TaNb3C3 (R3m), +1% biaxial strain in the (0001) plane by MACE-MPA-0 (machine-learned potential) -> volume 12.7 Å³/atom
orthorhombic titanium monosilicide (TiSi) (Cmmm), (010)-plane biaxial strain: -1.6% by PBEsol (remark: without LO-TO splitting) -> highest zone-center phonon 381 cm-1
orthorhombic Pb4Sn2Se4TeS (Amm2) by r2SCAN (remark: doubtful: it includes the strain energy of another functional's geometry) -> formation energy -0.54 eV/atom
MgZn2O3 (P3m1), +1.5% biaxial strain in the (0001) plane by PBE -> lattice constant a 3.344 Å, lattice constant c 15.49 Å, density 4.495 g/cm³, mean distance to the nearest neighbour 2.009 Å, shortest distance from Mg to its first shell of neighbours 2.001 Å, longest distance from Mg to its first shell of neighbours 2.008 Å
rhombohedral LuAP (LuAlO3) (R3m) by PBE (remark: without LO-TO splitting) -> highest zone-center phonon 663 cm-1
trigonal CsNaSeO4 (P-3m1) by PBEsol -> volume 17.9 Å³/atom
orthorhombic Mo3ReS8 (Imm2), under biaxial strain of +1.5% in the (010) plane, other dimensions fixed by PBEsol -> density of states within about 0.4 eV of the Fermi level 0.257 states/eV per atom
tetragonal SiWO5 (I4mm) by HSE06@PBE -> computed smallest direct gap 3.477 eV
Mg3CoF8 (Cmmm) by PBEsol -> volume 11.0 Å³/atom
rock-salt tantalum monocarbide (Fm-3m) by PBE (remark: without LO-TO splitting) -> highest zone-center phonon 542 cm-1
tetragonal Ca4Sb2O (I4/mmm), lattice fixed to that of Ca4As2O by PBE (remark: doubtful) -> static dielectric constant 19.2
CdTaO3 (Pm-3m), on the lattice of HgTaO3 by PBE -> density of states within about 0.2 eV of the Fermi level 0.399 states/eV per atom
monoclinic Ge2SSe3 (C2), (001)-plane biaxial strain: -2.4% by r2SCAN -> electron effective mass 0.73 m_e
rhombohedral sodium yttrium fluoride (NaYF4) (R-3m), at a pressure of 7.5 GPa by LDA -> volume 11.7 Å³/atom
trigonal Ti2NbN3 (P-3m1) by PBEsol -> lattice constant a 3.008 Å, lattice constant c 7.434 Å, density 6.576 g/cm³, mean distance to the nearest neighbour 2.116 Å
monoclinic MgZn5O6 (Cm) by r2SCAN+D3(BJ) (remark: doubtful: it includes the strain energy of another functional's geometry) -> formation energy -1.87 eV/atom
tetragonal NbWCr2N2 (P4/nmm), (100)-plane biaxial strain: -0.75% by MACE-MPA-0 (machine-learned potential) -> energy relative to the unstrained cell 1.584 meV/atom, mean in-plane stress, positive in tension -3.141 GPa
monoclinic CdZn3Se2Te2 (Pm), (001)-plane biaxial strain: -1.2% by HSE06@PBE -> computed band gap 1.38 eV
ScAlN2 (P3m1), -1.5% biaxial strain in the (0001) plane by r2SCAN -> energy relative to the unstrained cell 4.414 meV/atom, mean in-plane stress, positive in tension -3.884 GPa
CuPt-ordered Ga2PAs (R3m) by RPBE -> volume 23.2 Å³/atom
tetragonal Pb2TiTaO6 (P4/mmm) by AM05 -> density of states within about 0.2 eV of the Fermi level 0.291 states/eV per atom
wurtzite SiGe (P63mc) by LDA -> volume 20.6 Å³/atom
Pd4SiGe3 (Pm) by r2SCAN -> density of states within about 0.2 eV of the Fermi level 0.281 states/eV per atom
Al8Te2Se5S (Pm) by PBE+D3(BJ) -> hole mass (harmonic mean over directions) 0.411 m_e